Computed values

InGaS2 (R3m) was studied in r2SCAN+D4 (remark: doubtful: it includes the strain energy of another functional's geometry), where its formation energy equals -0.75 eV per atom.
Zr2InN (P63/mmc) (-1.5% biaxial strain in the (0001) plane) was studied in r²SCAN, where its volume equals 17.2 Å³ per atom.